DFT results

ordered Mg0.25Zn0.75O in Pm-3m / r²SCAN / volume: 10 Å³/atom
rock salt sodium chloride, neutral sodium vacancy defect (Vac_Na), supercell size: 32 atoms, chemical potential limit: Na-rich / AM05 (remark: doubtful: it includes the strain energy of another functional's geometry) / formation energy: 4.9 eV
GaPtCa(010) slab in Pnma, thickness t = 6.6 Å / r²SCAN+SOC (remark: doubtful) / density of states within about 0.2 eV of the Fermi level: 0.460 states/eV per atom
AlGaInAs3 in Pm, neutral arsenic vacancy defect (Vac_As) (site 2 of 6), 24 atoms per supercell / PBEsol (remark: doubtful) / net spin moment of the cell: 0.176 μB / largest spin moment on one atom: 0.012 μB